First-principles data

rev-vdW-DF2//r2SCAN+rVV10 gives the reaction Ga(CH3)3(g) + NH2* → NH(Ga(CH3)2)* + CH4(g) (exchange with a surface group; the two bonds swap partners) at a surface Ga atom on otherwise hydrogen-covered GaN(0001) surface (H on three top atoms in four, a neighbouring Ga bears H, 1.05 nm² cell) (remark: not checked against measurements; other bonds change too; the surface rearranged as it relaxed) an activation barrier relative to the start of the reaction pathway of 2.18 eV, a transition-state energy relative to the separated reactants of 0.46 eV and an activation energy of the reverse reaction starting from the adsorbed products of 1.35 eV.
optB88-vdW//rev-vdW-DF2 gives the surface reaction Al(N(CH₃)₂)3F(ads) → Al(N(CH₃)₂)2F(ads) + N(CH₃)₂(ads) on IrAl(110) with mixed Al/Ir termination (remark: this method puts whole depositions too far uphill) a reaction energy E_rxn, non-interacting separate adsorbates of -0.52 eV.
DFT (r2SCAN) predicts that Zn at the Ru(0001)/Si-terminated 3C-SiC(111) coincidence interface (most stable site, one solute atom per 0.76 nm², matched at 4:3 surface cells, rotated by 30°, SiC strained by 1.4% and 1.4%) (remark: an idealized interface, with no sites tried inside the SiC) has a shortest Zn-Ru distance from the solute of 2.64 Å, a shortest Zn-C distance from the solute of 2.79 Å, a shortest Zn-Si distance from the solute of 2.89 Å, a net Bader charge of the Zn solute of 0.38 e and a Voronoi volume of the Zn solute of 14.6 Å³.
hybrid DFT (HSE06) gives an N dangling bond (backed by two Si) near the interface of Si3N4 on the polar faces of Al0.25Ga0.75N (3.3 Å into the amorphous Si3N4 from interface 1, the metal face, (0001), of Al0.25Ga0.75N against Si3N4, total charge 0, reaction: N-H + H′2 → N-H′ + HH′) (remark: one path at one site in one model; not checked against measurements) an energy of the reaction's starting structure, taking the isolated uncharged passivated site plus H₂ in vacuum as zero of 0.51 eV, a TS energy vs. isolated neutral passivated site + H₂(g) of 2.32 eV and a final-state energy relative to the isolated neutral passivated site and gas-phase H₂ of 0.51 eV.